Within r2SCAN+rVV10, a surface Si atom (bonded to 3 Si, and to N of the adsorbate; 0.4 Å below the adsorbate-free surface's top heavy atom; one of 2 alike) beside intact adsorbed SiH(NMe2)3 on clean (100) surface of silicon with p(2×2) ordering of buckled dimers (adsorbed at a surface density of 0.85 × 10¹⁴ per cm²) (remark: at best metastable, as a reacted form is lower) is found to have a shortest bond length Si-Si of 2.35 Å, a longest bond length Si-Si of 2.40 Å and a bond length Si-N (to the adsorbate) of 2.00 Å.

the reaction CH2CH(CH2)O* + O* → CH2CH(CH)O* + OH* on the Ir(211) surface was studied in harmonic transition-state theory on optB88-vdW//rev-vdW-DF2 (remark: the same calculation in rev-vdW-DF2 missed its lab check on barriers), where its log10 of the forward rate constant in s⁻¹ (200 °C, per site at unit coverages) equals -3.6, its log10 of the forward rate constant in s⁻¹ (300 °C, per site at unit coverages) equals -0.7, its log10 of the forward rate constant in s⁻¹ (400 °C, per site at unit coverages) equals 1.3 and its log10 of the backward rate constant in s⁻¹ (300 °C, per site at unit coverages) equals -0.3.

Within LAK on r2SCAN geometries, a Zn atom (bonded to 4 O; to 5 O without the defect; 2.54 Å from the defect) at interstitial H (charge -1; as a hydroxyl; nearest metals Ga at 2.3 Å, Zn at 2.5 Å, Zn at 2.6 Å, In at 3.0 Å and Zn at 3.1 Å) in a-InGaZnO4 cooled at a rate of 3 × 10¹² K/s (remark: such values missed their lab check; a learned potential made the glass; it may ionize in a larger cell; metals trap two of the electrons, and in HSE06 such forms are almost never as stable as charge +1) is found to have a quadrupole coupling C_Q of ⁶⁷Zn of -35.5 MHz.

Within r²SCAN, O substituting for C at the Si-core basal-plane 30° Shockley partial in SiC in P6_3mc (4H polytype, Burgers vector 1/3⟨1-100⟩, line along ⟨11-20⟩, glide plane (0001), core structure: glide set, with its core atoms paired along the line, one defect per 12.3 Å of line) is found to have a distance from O to its nearest atom (in the bulk, charge +2) of 2 Å and a Löwdin charge of O (in the bulk, charge +2) of -0.68 e.

Within harmonic transition-state theory on RPBE//rev-vdW-DF2, the reaction Ru(C6H6)(chd)* + O* → Ru(cyclo[CCHCHCHCHCH])(chd)* + OH* on Ru(0001) precovered with 5.0 O per nm² (1.59 nm² cell, chd: 1,3-cyclohexadiene) (remark: the barrier may be too high, as the path starts above the reactants' lowest state; a lower path, on which other bonds change too, may exist; may be too fast, as any rise to the separated fragments isn't counted) is found to have a log10 of the forward rate constant in s⁻¹ (200 °C, per site at unit coverages) of -0.6, a log10 of the forward rate constant in s⁻¹ (300 °C, per site at unit coverages) of 1.8 and a log10 of the forward rate constant in s⁻¹ (400 °C, per site at unit coverages) of 3.5.

Ba-doped m-Hf0.25Zr0.75O2 (P21/c), 6.25 cat% Ba, with 3.12% compensating O vacancies (relaxed lattice parameters and positions (zero stress), one Zr23Hf7Ba2O62 SQS, no configurational averaging) was studied in r²SCAN, where its mean static permittivity (at fixed strain) equals 20.2, its lowest principal static permittivity (at fixed strain) equals 16.8, its middle principal static permittivity (at fixed strain) equals 21.9 and its highest principal static permittivity (at fixed strain) equals 22.0.

Within HSE06-D3(BJ)//r2SCAN+rVV10, the ligand transfer F* + Si(CH3)3(NMe2) → NMe2* + SiF(CH3)3, which hands NMe2 to a top Hf atom (originally bonded to 5 F and 1 O) on amorphous HfO2 with 6.7 F per nm² (1.19 nm² cell) (remark: r2SCAN+rVV10 missed its lab check on barriers; one patch of a glass that a learned potential made; the surface is metastable, as it has a lower form) is found to have an activation barrier (from the adsorbed state) of 1.27 eV, a transition-state energy (relative to the separated reactants) of 0.12 eV, a reverse barrier (from the adsorbed products) of 0.62 eV and an overall barrier (largest rise from any state to a later one, desorption included) of 1.27 eV.

A S-on-O substitution in alpha-quartz SiO2 (M_tot = 1 μ_B at q = +1, M_tot = 0 μ_B at q = 0) was studied in HSE06 (remark: such energies were too low in their lab check), where its vertical emission energy if radiative (electron capture at charge +1) equals 5.15 eV, its vertical photoionization energy (electron release from charge 0) equals 7.29 eV, its vertical emission energy if radiative (hole capture at charge 0) equals 0.53 eV and its vertical photoionization energy (hole release from charge +1) equals 2.67 eV.

Within B3LYP-D4/C-PCM with no outer waters, aqueous [TaCl6]⁻ (octahedral, singlet) is found to have a highest harmonic wavenumber of 363 cm-1.

the gas-phase reaction HfCl3(NHiPr) → HfCl3(NH2) + propene was studied in transition-state theory on r2SCAN-D4//PBE0-D3(BJ) (remark: not checked against measurements), where its log10 of the high-pressure rate constant in s⁻¹ (200 °C) equals -15.6, its log10 of the high-pressure rate constant in s⁻¹ (300 °C) equals -10.4 and its log10 of the high-pressure rate constant in s⁻¹ (400 °C) equals -6.6.

Within r²SCAN, CsCl-type IrAl(110) surface with an annealed, randomly deposited H coverage of 7.9 nm⁻² (2 structures sampled and averaged, surface repeat unit of 101 Å²) is found to have a mean Ir-H bond length between added atoms and the substrate of 1.62 Å.

the third intermediate in the aqueous cleavage of the Si-N bond of Si(NH2)3-NHSi(CH3)3 (a cluster model of SiCN) by HF2⁻ (3 further explicit waters, etchant at 1 mol/L, associative path; at this point: adduct) was studied in ωB97M-V/SMD//B3LYP-D4, where its Si-N Wiberg bond order (bond to the leaving group) equals 0.40, its intrinsic atomic orbital charge on the central Si equals 1.76 e, its intrinsic atomic orbital charge on the leaving N equals -0.94 e and its Si-F Wiberg bond order (new bond) equals 0.47.